We ran PBEsol on hexagonal Rh₄CuAl₅ (P-6m2) and found that its lowest optical phonon at the zone centre (negative if imaginary) is 53.91 cm⁻¹, its resistivity from phonons at 300 K (in the basal plane) is 15.17 μΩ cm, its resistivity from phonons at 300 K (along c) is 10.08 μΩ cm, its electron-phonon coupling constant λ is 0.337 and its electrons' mean free path at 300 K is 9.561 nm.